With r2SCAN, we obtain for an O atom (of a hydroxyl; neighbours Zn at 2.05 Å (which has 4 O), Zn at 2.13 Å (4 O), In at 2.29 Å (6 O); H at 0.967 Å; 0.97 Å from the defect) at interstitial H (charge -1; as a hydroxyl; nearest metals Zn at 2.5 Å, Zn at 2.6 Å, In at 2.8 Å, Ga at 3.0 Å and In at 3.2 Å) in amorphous oxide with a metal composition of In:Ga:Zn = 2:1:3 (remark: such values missed their lab check; a learned potential made the glass; it may ionize in a larger cell; metals trap two of the electrons, and in HSE06 such forms are almost never as stable as charge +1; includes a lasting rearrangement of the glass) a C_Q(¹⁷O) of -6.64 MHz and an electric field gradient asymmetry parameter of 0.26.

With ωB97X-D3(BJ), we obtain for the gas-phase silylation reaction SiH2I2 + SiH2Cl2 → SiH2ISiHCl2 + HI a r(Si–I) of the reacting bond in the first reactant of 2.41 angstrom, a Mayer bond order of the first reactant's reacting silicon–iodine bond of 1.18, a Hirshfeld stockholder charge of the first reactant's silicon atom of 0.24 e, a length of the reacting H–Si bond in the second reactant of 1.47 angstrom and a Mayer bond order (MBO) of the reactive H–Si bond in the second reactant of 0.94.

With LAK ΔSCF on r2SCAN geometries, we obtain for a Ga atom (neighbours O at 1.82, 1.87 and 1.92 Å; H at 1.62 Å; nearest metal In at 2.96 Å; 1.62 Å from the defect) at an O vacancy holding one H (charge +1; as H on metal; the missing O was bonded to 3 In and 1 Ga; nearest metals Ga at 1.7 Å, In at 2.4 Å, In at 2.4 Å, In at 2.8 Å and Zn at 3.5 Å) in amorphous oxide with a metal composition of In:Ga:Zn = 5:1:6 (remark: not checked against measurements; a learned potential made the glass; without the cell's charged background, about 0.2 eV higher per unit of positive charge) a Ga 2p chemical shift in binding energy, referenced to the average of all Ga sites in the defect-free film of -0.10 eV.

With r2SCAN-D4//ωB97X-D3(BJ), we obtain for the ionizing electron–Mn(NH2)(CO)3 collision in the gas phase that yields the Mn(NH2)(CO)2 cation, a neutral CO fragment and 2 free electrons (remark: not checked against measurements) a thermochemical onset at 0 K of 8.90 eV.

With LAK with a full core hole on r2SCAN geometries, we obtain for an O atom (neighbours Ga at 1.82 Å (which has 4 O), In at 2.08 Å (4 O), In at 2.17 Å (5 O); 2.42 Å from the defect) at an O vacancy (charge +2; the missing O was bonded to 3 In and 1 Ga; nearest metals Ga at 2.2 Å, In at 2.3 Å, In at 2.8 Å and Ga at 3.9 Å) in amorphous oxide with a metal composition of In:Ga:Zn = 10:1:1 (remark: such values missed their lab check; a learned potential made the glass; includes a lasting rearrangement of the glass) an O K-edge NEXAFS onset shift referenced to the same atom without the defect of -0.24 eV and an O K-edge absorption centroid shift relative to the same atom without the defect of -0.28 eV.

With rev-vdW-DF2, we obtain for solid Ti(C12H21Si)2(NH2) (C12H21Si has SMILES Cc1c(C)c([Si](C)(C)C)[c-](C)c1C) (molecular crystal, space group P-1, 2 formula units per primitive cell) a volumetric mass density of 1.213 g/cm³.

Calculations on a Si dangling bond (backed by three Si, a centre of the Pb family) near the interface of SiO2/Si(001) (model 3) (0.9 Å into the Si from interface 1, total charge 0, reaction: Si-F → bare Si + F in a nearby bond) with r2SCAN (remark: one path at one site in one model; not checked against measurements) yield a reaction energy, ΔE of 1.73 eV.

Calculations on aqueous-phase silicon–nitrogen bond hydrolysis assisted by NH3 in silicon nitride modeled as the Si(NHSiH3)2(NH2)-NH2 cluster (explicit solvation by 3 further H2O, 1 mol dm⁻³ etchant, by an associative mechanism) with ωB97M-V/SMD//B3LYP-D4 (remark: this method missed its lab check) yield an electronic energy change on forming the reactant complex from the isolated reactants of -40.3 kJ mol⁻¹, an E_elec rel. to isolated reactants (TS1, Si-O formation/H transfer) of -5.3 kJ mol⁻¹, an E_el(INT1, adduct) − E_el(separated reactants) of -19.8 kJ mol⁻¹, a relative electronic energy of TS2 (2 H transfers, separated reactants as zero) of -8.8 kJ mol⁻¹, an E_elec rel. to isolated reactants (2nd intermediate, adduct) of -71.7 kJ mol⁻¹ and an electronic energy of the third transition state (Si–N bond breaking) with respect to the separated reactants of -64.6 kJ mol⁻¹.

With transition-state theory on rev-vdW-DF2//r2SCAN+rVV10, we obtain for the reaction Si-H* + SiCl4 → Si-SiCl3* + HCl (ligand exchange on a hydrogen-ended surface) on H/Si0.5Ge0.5(100)-(2×1) with 1 H on every dimer atom (periodic surface cell, 1.22 nm²) (remark: not checked against measurements; one random arrangement of the alloy) a log10 of the gas-surface reaction rate in s⁻¹ per free site at a reactant gas pressure of 1 Torr and 100 °C of -18.4, a log10 of the gas-surface reaction rate in s⁻¹ per free site at a reactant gas pressure of 1 Torr and 200 °C of -14.0, a log10 of the gas-surface reaction rate in s⁻¹ per free site at a reactant gas pressure of 1 Torr and 300 °C of -11.1, a log10 of the gas-surface reaction rate in s⁻¹ per free site at a reactant gas pressure of 1 Torr and 400 °C of -9.1, a log10 of the rate constant in s⁻¹ from the adsorbed state at 100 °C of -10.7 and a log10 of the rate constant in s⁻¹ from the adsorbed state at 200 °C of -5.7.

With ωB97X-D3(BJ), we obtain for gaseous Mo(vtms)(CO)4⁻ (doublet, anion of: tetracarbonyl(vinyltrimethylsilane)molybdenum) a zero-point energy E_ZP of 5.113 eV.

With r2SCAN, we obtain for orthorhombic MgZnO2 (Pmc2₁) doped with Ge at 3.12% of the Mg sites, i.e. 6.6×10²⁰ Ge per cm³ (long-range-ordered alloy, regularly spaced neutral dopants, constrained to the pristine r2SCAN cell, no SO coupling) (remark: not checked against measurements) a calculated mean energy of the second-lowest impurity band in the gap relative to the VBM of 1.45 eV, a calculated E_min − E_VBM of the second-lowest impurity band in the gap of 1.37 eV, a calculated E_top(second-lowest impurity band, in gap) − E_VBM of 1.47 eV, a filling of the second-lowest impurity band in the gap of 100 %, a Ge weight of the second-lowest in-gap impurity band of 28 % and a fraction on the neighbours of Ge of the second-lowest impurity band in the gap of 54 %.

With TASK, we obtain for an O vacancy near the interface of amorphous La2O3 on amorphous SiO2 (1.6 Å into the amorphous SiO2 from interface 1, at a site bonded to 2 Si) (remark: one site in one model; the defect moves or rebonds away from this site; not converged with the cell's size; the same calculation in HSE06 missed its lab check) a +2/0 trap level above the valence band edge of amorphous La2O3 of 2.40 eV.

Calculations on a substitutional Al impurity at the Si site adjacent to a substitutional Ti impurity at the Si site in β-silicon nitride (charge -1, atom: Al with 4 N at 1.82 to 1.83 Å, part of the defect) with r2SCAN ΔSCF (remark: such values missed their lab check, which had only other elements) yield an Al 2p core-level binding energy shift relative to substitutional Al on the Si site in charge state -1 of 0.02 eV, an Al 2p BE shift due to initial-state effects, relative to the Al-on-Si defect at q = -1 of 0.07 eV and a final-state relaxation contribution to the Al 2p BE shift (reference: Al on the Si sublattice at charge -1) of -0.05 eV.

Calculations on subsurface interstitial H under the Sc-terminated ScSi(010) surface (axes c < a < b, the most weakly bound atom of an adsorbed layer of 10.3 H atoms/nm² (6 per cell), with the others left on the surface, most stable site 2.15 to 4.3 Å deep) with r2SCAN+rVV10 on rescaled rev-vdW-DF2 geometries (remark: the same calculation in rev-vdW-DF2 missed its lab check on pure metals) yield a ΔE relative to on-surface H of -0.10 eV.

Calculations on InGaZnO4 (R3m) with Lu on 11.1% of the Zn sites (1.4×10²¹ cm⁻³) (crystal with Ga and Zn in separate layers, periodic array of neutral dopants, at the undoped r2SCAN lattice, no spin-orbit coupling) with HSE06 on r2SCAN geometries (remark: this method missed its lab check) yield a rigid-band blue shift of the absorption edge of the undoped host at the same electron density of 1.341 eV, an optical effective mass of the undoped host in the rigid-band approximation at the same electron concentration of 0.455 m_0 and an unscreened free-carrier plasma energy from rigid filling of the undoped host's conduction bands to the same electron concentration of 2.03 eV.

Calculations on the gas-phase abstraction reaction between Ir(Me-amd)(CO)2 and oxygen atoms producing Ir(CH3NC(CH3)NCH2)(CO)2 plus OH (Me-amd: N,N'-dimethylacetamidinate) with PBE0-D3(BJ)//ωB97X-D3(BJ) (remark: the same calculation in ωB97M-V missed its lab check on transition metals' reaction enthalpies) yield a 298 K reaction enthalpy of -69.4 kJ mol⁻¹.